Simulation summary

compound & symmetry & case & functional & remark & E$_f$ [eV] \\
\hline
Ca2Pt7GaP3 & I-4m2 & neutral O interstitial, 26-atom cell, from the pure elements & HSE06 hybrid DFT & doubtful: it includes the strain energy of another functional's geometry & -1.69 \\
ordered PtNiGe$_{0.5}$Si$_{0.5}$ & P4mm & Ni$_{Pt}^{0}$ (next to 1 Ge, 4 Ni, 4 Pt and 4 Si), 24-atom cell, from the pure elements & r2SCAN meta-GGA & - & 0.58 \\
ordered In$_{0.8}$Ga$_{0.2}$N & Imm2 & V$_{N}^{0}$ (next to 4 In), 30-atom cell, from the pure elements & HSE06 hybrid DFT & doubtful: it includes the strain energy of another functional's geometry & 1.70 \\
Ti4MoIr3 & I4/mmm & neutral Ir vacancy (site 1 of 2), 32-atom cell, from the pure elements & PET-OMAD-S (machine-learned potential) & - & 3.46 \\
PtTiS$_2$Se$_2$ & Pm & V$_{S}^{0}$ (next to 1 Pt and 2 Ti), 24-atom cell, from the pure elements & r²SCAN+rVV10 & doubtful: the cells may differ in a second way, such as a distortion that only some of them made, so their differences needn't come from the stated change & 1.66 \\
Ca3Mg8La & R3m & neutral Mg-on-La antisite, 48-atom cell, from the pure elements & r2SCAN meta-GGA & - & 0.69 \\
Ni & - & H$_{i}^{0}$, 27-atom cell, from the pure elements & PET-OMat-S (machine-learned potential) & - & 0.09 \\
Mo$_3$VGe$_5$Si$_3$ & Pm & Vac$_{Si}^{0}$ (next to 2 Ge, 2 Mo and 2 V), 24-atom cell, from the pure elements & GGA-PBEsol & - & 3.64 \\
TaW4N5 & P-6m2 & neutral N vacancy (site 3 of 3), 40-atom cell, from the pure elements & r2SCAN meta-GGA & doubtful & -0.22 \\
ordered NbWS$_{1.5}$Se$_{2.5}$ & Pm & V$_{W}^{0}$ (next to 2 S and 4 Se), 24-atom cell, from the pure elements & optB86b-vdW & doubtful: it includes the strain energy of another functional's geometry & 3.96 \\
TaHf$_2$SSe$_5$ & P3m1 & S$_{Se}^{0}$ (site 5 of 5), 36-atom cell, from the pure elements & HSE06+D3(BJ) & doubtful: it includes the strain energy of another functional's geometry & -0.52 \\
NaLa2FeO6 & R-3 & neutral La vacancy, 30-atom cell, from the pure elements & HSE06 hybrid DFT & doubtful: it includes the strain energy of another functional's geometry & 13.34 \\
Sc$_6$Mg$_2$CO & Fm-3m & V$_{O}^{0}$, 40-atom cell, from the pure elements & r2SCAN meta-GGA & - & 6.86 \\
NbZr$_3$S$_8$ & R-3m & V$_{S}^{0}$ (next to 3 Zr), 24-atom cell, from the pure elements & r²SCAN+rVV10 & doubtful: it includes the strain energy of another functional's geometry & 4.10 \\
ordered Sn$_{0.2}$Ge$_{0.8}$ & Cm & V$_{Ge}^{0}$ (site 6 of 8), 30-atom cell, Ge-rich & GGA-PBEsol & - & 1.67 \\
Hf8C4N3 & C2/m & neutral N-on-C antisite (site 2 of 3), 30-atom cell, from the pure elements & r2SCAN meta-GGA & - & -1.59 \\